HSE06 on r2SCAN geometries gives an In atom (bonded to 5 O; 2.03 Å from the defect) at an O vacancy (charge +2; the missing O was bonded to 1 In, 1 Ga and 2 Zn; nearest metals Zn at 1.9 Å, Ga at 2.0 Å, In at 2.0 Å, Zn at 2.7 Å and Zn at 3.7 Å) in non-crystalline In–Ga–Zn oxide with [In]:[Ga]:[Zn] = 2:1:1 (remark: such values missed their lab check, which had only other elements; a learned potential made the glass; includes a lasting rearrangement of the glass) a quadrupole coupling C_Q of ¹¹⁵In of 234 MHz. r2SCAN predicts that Ru adatom on MnP-type NiSi(010), one per surface cell (114 Å² surface supercell) (remark: not checked against measurements) has a fraction of reflected electrons that keep their in-plane wavevector of 0.58 and a fraction of electrons reflected into another band of 0.45. RPBE ΔSCF on r2SCAN+rVV10 geometries predicts that a surface Ir atom (bonded to H and 9 Ir, and to Si of the adsorbate; 1.1 Å below the adsorbate-free surface's top heavy atom) beside reacted SiH2 (split into SiH (on Ir and O) and H (on Ir)) on (2×2) phase of fcc-site O on Ir(111) at 1/4 ML coverage (adsorption density 0.98 nm⁻²) (remark: its lab check passed, but had no case like this; other products may be lower) has a core-level Ir 4f7/2 binding energy (from the Fermi level, calibrated to one measured line) of 60.61 eV and a core-level Ir 4f7/2 binding-energy shift (relative to the substrate's own line) of -0.19 eV. HSE06 predicts that the Li_Zn–F_O center in monoclinic InGaZnO₄ (P2/m, #10) (Ga and Zn ordered in rows, charge +1, spin 1/2, on the O site with 3 In and 1 Zn at a mean 2.12 Å, about Cs symmetry, nucleus: O with 2 Ga at 1.91 to 2.09 Å and 2 Zn at 1.98 to 2.02 Å, 2.69 Å from the atom with the most spin, mean of 2 alike) has a principal ¹⁷O hyperfine value (smallest in size) of 1.73 MHz, a principal ¹⁷O hyperfine value (middle in size) of 1.81 MHz, a principal ¹⁷O hyperfine value (largest in size) of -21.7 MHz and a core-polarization part of the isotropic ¹⁷O hyperfine coupling of 6.36 MHz. r2SCAN + transition-state theory with r2SCAN vibrations gives orthorhombic ZrSi₂ (Cmcm, #63) (0.2 at.% Zr-rich) (remark: this method missed its lab check on diffusion in compounds; a lower path may exist) a Arrhenius activation energy at 300 °C of the net-transport (not tracer) diffusivity of Si (along a) of 1.37 eV, a log10 of the net-transport (not tracer) diffusivity of Si in cm²/s at 100 °C (along a) of -21.8, a log10 of the net-transport (not tracer) diffusivity of Si in cm²/s at 300 °C (along a) of -15.3, a log10 of the net-transport (not tracer) diffusivity of Si in cm²/s at 400 °C (along a) of -13.5, a prefactor of the net-transport (not tracer) diffusivity of Si (along a) of 0.0006 cm²/s and an activation volume of the net-transport (not tracer) diffusivity of Si (along a) of 0.21 atomic volumes. rev-vdW-DF2//r2SCAN+rVV10 predicts that the reaction BuSH → SBu* + H* (by S-H scission; BuSH = butanethiol) on bare Co(0001) slab (simulation cell cross-section 0.84 nm²) (remark: r2SCAN+rVV10 missed its lab check on barriers) has an activation barrier (from the adsorbed state) of 0.24 eV and a transition-state energy (relative to the separated reactants) of -1.16 eV. ωB97M-V without VV10//ωB97X-D3(BJ) gives gaseous ZnCpEt (name: (cyclopentadienyl)(ethyl)zinc) a dipole moment of 0.23 D. r2SCAN on r2SCAN+rVV10 geometries predicts that an F atom (bonded to Si; one of 2 alike) of intact adsorbed SiF2 on bare Ru(0001) (coverage 0.99 per nm²) has a Bader charge of F (ground state) of -0.85 e, a Bader charge of F (with the core hole, counting its charge) of -0.07 e, an adsorbate's gain of Bader electrons with the core hole (which overstates the charge transfer) of 0.81 and a range of the initial-state F 1s shifts over the like atoms (highest less lowest) of 0.23 eV. HSE06 gives S on As's site in In3AlAs4 (P-43m) (an ordered alloy) (remark: this method missed its lab check) a highest stable charge of 1 e and a lowest stable charge of 0.00 e. CCSD(T)//ωB97X-D3(BJ) gives the gas-phase dissociative electron attachment e⁻ + InMeI → InI⁻ + CH3 (remark: not checked against measurements) a thermochemical threshold energy at 0 K of -0.06 eV. r2SCAN+rVV10 predicts that the reaction Si3H8(g) → SiH(SiH3)2* + H* (dissociative adsorption) at neighbouring atoms of two dimers in one row (bare Ge and bare Ge) on clean Si(001)-2×1 (2.36 nm² cell) has a zero-point correction to the activation barrier (from the adsorbed state) of -0.09 eV, a zero-point correction to the transition-state energy (relative to the separated reactants) of -0.07 eV and a zero-point correction to the adsorption energy before reaction of 0.02 eV. B2GP-PLYP-D3(BJ)//ωB97X-D3(BJ) predicts that cleavage of the YI–I bond in gas-phase YI₂ (remark: not checked against measurements) has a bond dissociation energy at 0 K of 3.71 eV. r2SCAN predicts that an O atom (neighbours In at 2.09 Å (which has 5 O), In at 2.16 Å (6 O), In at 2.19 Å (6 O); 3.59 Å from the defect) at an O vacancy (charge +2; the missing O was bonded to 2 In and 1 Ga; nearest metals Ga at 2.4 Å, In at 2.6 Å, Ga at 3.2 Å, In at 3.3 Å and Zn at 3.4 Å) in non-crystalline In–Ga–Zn oxide with [In]:[Ga]:[Zn] = 3:1:2 (remark: such values missed their lab check; a learned potential made the glass) has a quadrupole coupling C_Q of ¹⁷O of 5.48 MHz and a field-gradient asymmetry η of 0.37. r2SCAN predicts that interstitial H in non-crystalline In-Ga oxide of metal ratio In:Ga = 2:1 (charge state q = +1, hydroxyl with r(O–In) = 2.15, 2.16 Å and r(H···O) = 2.22 Å to the next O) (remark: a learned potential made the glass; this method's wavenumbers just missed their lab check) has a harmonic O-H stretch wavenumber of 3666 cm-1, a O-H bond length of 0.969 Å and a Bader charge of H of 0.56 e. a collision-limit estimate on ωB97M(2)//PBE0-D3(BJ) predicts that the gas-phase reaction [Ge(OMe)2]2 → 2 Ge(OMe)2 (remark: not checked against measurements) has a log10 of an upper bound on the high-pressure rate constant in s⁻¹ (200 °C) of 8.2, a log10 of an upper bound on the high-pressure rate constant in s⁻¹ (300 °C) of 10.2 and a log10 of an upper bound on the high-pressure rate constant in s⁻¹ (400 °C) of 11.6. HSE06 on r2SCAN geometries gives an O atom (bonded to 2 In and 2 Zn at 1.89 to 2.19 Å) in amorphous In-Zn oxide (In:Zn = 2:1) (defect-free, quenched sample 2) (remark: such values missed their lab check; a learned potential made the glass) a quadrupole coupling C_Q of ¹⁷O of 2.53 MHz. harmonic transition-state theory on r2SCAN+rVV10//rev-vdW-DF2 gives the reaction PH2* → PH* + H* on Al-terminated RuAl(100) (remark: the same calculation in rev-vdW-DF2 missed its lab check on barriers; the saddle has no imaginary mode on a rigid slab) a log10 of the forward rate constant in s⁻¹ (200 °C) of 8.4, a log10 of the forward rate constant in s⁻¹ (300 °C) of 9.1, a log10 of the forward rate constant in s⁻¹ (400 °C) of 9.7 and a log10 of the backward rate constant in s⁻¹ (300 °C, per site at unit coverages) of 9.2. r2SCAN+rVV10 on rescaled r2SCAN geometries gives the H–vacancy complex in cubic Cu (Fm3̄m, #225) (remark: not checked against measurements) a log10 of the vacancies per host atom needed to trap half of the H (100 °C) of -4.9, a log10 of the vacancies per host atom needed to trap half of the H (400 °C) of -3.1 and a log10 of the vacancies per host atom needed to trap half of the H (800 °C) of -2.2. RPBE on r2SCAN geometries gives molybdenum vacancy diffusion in hexagonal MoC (P6̄m2, #187) (self-diffusion, element-rich limits from the pure elements or the onset of spontaneous vacancy formation, other compounds neglected) (remark: the same calculation in r2SCAN missed its lab check; diffusion in real samples may be far faster) an activation energy of diffusion with equilibrium vacancies (Mo-rich) of 8.60 eV and an activation energy of diffusion with equilibrium vacancies (C-rich) of 8.24 eV. LC-ωPBE-D3(BJ)/SMD//B3LYP-D4 predicts that the cleavage of the B–N bond by aqueous F⁻ in the B(OH)₂-NHSiH₃ cluster model of SiBN (3 extra explicit H2O, [etchant] = 1 M, associative pathway) (remark: this method missed its lab check) has a Gibbs energy of the fourth transition state relative to the separated reactants (B-N breaks, 25 °C) of 73.8 kJ/mol and a Gibbs energy of the product complex relative to the separated reactants (25 °C) of 17.8 kJ/mol. r2SCAN on r2SCAN+rVV10 geometries gives F_O at the 90° head-to-tail (101) DW in tetragonal PbTiO₃ (charge: +1, defect position (nonpolar parent cell): (0, 0.5, 0.5), domain-wall area per defect: 89 Å²) (remark: not checked against measurements; the periodic cell distorts the wall's potential step; uncorrected for its images' field, which can attract the wall) a binding energy to the wall (positive if they attract) of 0.035 eV and a size of its energy difference between the two domains of 0.010 eV. transition-state theory on r2SCAN+rVV10 gives the reaction C4H12NSi* + NH3 → C4H14N2Si + H* at a full inhibitor layer of bis(dimethylamino)dimethylsilane (bound by SiMe2(NMe2)2 + H* → SiC4H12N* + C2H7N; 2.1 per nm²) on amorphous SiO2 with 4.1 OH per nm² (1.45 nm² cell, gas at 10 Pa) (remark: this method missed its lab check on layers' densities and losses; one patch of a glass that a learned potential made; the slab has a lower form) a Arrhenius activation energy of the reaction from the adsorbed state (250 °C) of 1.19 eV, a log10 of the prefactor of the reaction from the adsorbed state in s⁻¹ (250 °C) of 11.0, a log10 of the rate constant of the reaction from the adsorbed state in s⁻¹ (250 °C) of -0.5, a log10 of the reverse rate constant in s⁻¹ (250 °C) of 4.9, a Arrhenius activation energy of desorption of the gaseous product (250 °C) of 0.97 eV and a log10 of the prefactor of desorption of the gaseous product in s⁻¹ (250 °C) of 18.7. transition-state theory on rev-vdW-DF2//r2SCAN+rVV10 predicts that tetrakis(ethylmethylamido)hafnium adsorbed on amorphous Al₂O₃ with no terminating surface groups (simulation cell cross-section 1.11 nm²) (remark: this method missed its lab check on desorption; crowded by its periodic images; includes a rearrangement of the surface; one patch of a glass that a learned potential made) has a Arrhenius activation energy of molecular desorption (250 °C) of 3.93 eV, a log10 of the rate constant of molecular desorption in s⁻¹ (150 °C) of -22.4, a log10 of the rate constant of molecular desorption in s⁻¹ (250 °C) of -13.5, a log10 of the rate constant of molecular desorption in s⁻¹ (350 °C) of -7.4 and a log10 of the rate constant of molecular desorption in s⁻¹ (450 °C) of -3.1. LDA gives sphalerite-structure AlN:(Mg,Si) with 8.33 at.% Mg and 8.33 at.% Si relative to all cations (fully relaxed Al₄₀Mg₄Si₄N₄₈ supercell, one special quasi-random structure) (remark: not checked against measurements) an energy relative to the wurtzite phase of 21.3 meV per formula unit. scalar-relativistic CCSD(T) predicts that an isolated pair of neutral Cu and Rh atoms (lowest electronic state found, head-on collision, by centre-of-mass energy) (remark: not checked against measurements) has a distance of closest approach (at 1000 eV) of 0.608 Å and a distance of closest approach (at 3000 eV) of 0.4369 Å. unimolecular rate theory on CCSD(T)//PBE0-D3(BJ) predicts that gaseous cyclo[CH2CH2CH2CH2CH2CH2CH2CH2] (p = 10 Pa, p(N₂) = 100 Pa) (remark: the same calculation in ωB97M-V missed its lab check on main-group rates; faster routes may be missing) has a log10 of an upper bound on the total one-step unimolecular decomposition rate in s⁻¹ (100 °C) of -37.6, a log10 of an upper bound on the total one-step unimolecular decomposition rate in s⁻¹ (200 °C) of -26.0, a log10 of an upper bound on the total one-step unimolecular decomposition rate in s⁻¹ (300 °C) of -18.3, a log10 of an upper bound on the total one-step unimolecular decomposition rate in s⁻¹ (400 °C) of -13.0 and a temperature at which an upper bound on the total one-step unimolecular decomposition rate reaches 0.01 s⁻¹ of 770 °C. r2SCAN + T-matrix and Boltzmann transport gives a C_O center in monoclinic HfO₂ (P2₁/c, #14) (threefold-coordinated O site, charge state +4, C relaxed off-site into an interstitial–vacancy-like configuration, free-carrier scattering neglected, defect concentration 1×10²⁰ cm⁻³, directionally averaged) (remark: this method missed its lab check on dopants that give free carriers; the host's anharmonic force constants fit less well than usual) a lattice thermal conductivity at 300 K (with only the defect's mass change) of 13.0 W/(m K). PBEsol gives wurtzite Al0.67Sc0.33N with Y on 8.33% of the cation sites ((0001) film at -2% biaxial strain, one quasi-random Al28Sc16Y4N48 cell) (remark: not checked against measurements) a static permittivity perpendicular to c (at fixed strain) of 10.55 and a static permittivity along c (at fixed strain) of 13.64. PBE0-D3(BJ)/SMD//B3LYP-D4 gives the H₂PO₄⁻-assisted reaction Si(OSiH₃)F₂-OSiH₃ + H2O (aq, Si-O cleavage, SiO₂ cluster model) (3 extra explicit H2O, [etchant] = 1 M, associative pathway) (remark: this method missed its lab check) a Gibbs energy of the reactant complex relative to the separated reactants (25 °C) of 27.4 kJ/mol, a Gibbs energy of the first transition state relative to the separated reactants (Si-O forms, 25 °C) of 44.8 kJ/mol, a Gibbs energy of the first intermediate relative to the separated reactants (adduct, 25 °C) of 24.4 kJ/mol, a Gibbs energy of the second intermediate relative to the separated reactants (adduct, 25 °C) of 16.8 kJ/mol, a Gibbs energy of the third intermediate relative to the separated reactants (adduct, 25 °C) of 36.7 kJ/mol and a Gibbs energy of the fourth transition state relative to the separated reactants (Si-O breaks, 25 °C) of 40.7 kJ/mol. LDA predicts that Ca-doped, O-deficient tetragonal HfO₂ (P42/nmc) with Ca on 3.12% of cation sites and compensating vacancies on 1.56% of O sites (fully relaxed Hf₃₁CaO₆₃ supercell, one special quasi-random structure) (remark: not checked against measurements) has a mean optical permittivity of 5.16. ωB97M-V//ωB97X-D3(BJ) predicts that the gas-phase dissociation P(SiH3)2⁻ → P(SiH3)⁻ + SiH3 (remark: not checked against measurements) has a dissociation energy at 0 K of 3.65 eV. harmonic transition-state theory on r2SCAN+rVV10//rev-vdW-DF2 predicts that CCCC* dissociation into CCC* and C* on Rh(211) (remark: the same calculation in rev-vdW-DF2 missed its lab check on barriers; the slab's lower magnetic state isn't used) has a log10 of the forward rate constant in s⁻¹ (200 °C) of 1.4, a log10 of the forward rate constant in s⁻¹ (300 °C) of 3.5, a log10 of the forward rate constant in s⁻¹ (400 °C) of 5.0 and a log10 of the backward rate constant in s⁻¹ (300 °C, per site at unit coverages) of -0.7.